First-principles data

1. tetragonal SrTiO3(001) (TiO2 termination), clean at the outset, after O→F exchange of 9.9 O per nm² with 2 F per O removed, 1.21 nm² cell: r2SCAN+rVV10 (remark: a rebuilt layer, which a real surface needn't reach; the slab may be too thin) ⟨q_Bader⟩ before modification, surface Ti sites taking up 1 added F 2.31 e, mean net atomic charge (Bader) after modification, surface Ti with 1 added F neighbors 2.32 e, mean Ti–O back-bond length before modification, for back bonds that stay intact, surface Ti bonded to 1 of the added F 1.932 Å, post-modification average Ti–O back-bond distance (unbroken bonds) at surface Ti sites with 1 added F 1.926 Å
2. initially clean Rh(100) after adsorption of 13.9 Br atoms per nm², 1.15 nm² cell: r2SCAN+rVV10 (remark: a rebuilt layer, which a real surface needn't reach; its electronic state is in doubt) average Bader charge before modification on lifted surface Rh bonded to 5 added Br -0.04 e, mean Bader charge on the modified surface, lifted Rh bonded to 5 added Br 0.61 e
3. H-saturated 4H-SiC(000-1) (one H on each topmost C) after 3.1 HCl/nm² of adsorption, 0.98 nm² cell: r2SCAN+rVV10 (remark: a rebuilt layer, which a real surface needn't reach; on the hexagonally stacked one of this polytype's two terraces) ⟨q_Bader⟩ before modification, surface C sites taking up 1 added H -2.42 e, mean net atomic charge (Bader) after modification, surface C with 1 added H neighbors -1.70 e, mean C–Si back-bond length before modification, for back bonds that stay intact, surface C bonded to 1 of the added H 1.877 Å, post-modification average C–Si back-bond distance (unbroken bonds) at surface C sites with 1 added H 1.865 Å